| compound | space group | system | functional | absorption cross-section at the first Co K-edge peak with a full core hole [Mb] |
|---|---|---|---|---|
| tetragonal InCoSc2 | P4/mmm | element: Co, hole: whole | r2SCAN, with a whole hole | 0.019 |